## BP, (110)-oriented film, thickness ≈ 8 Å, As substituted for the outermost P
HSE06@PBE results
EA: 4.39 eV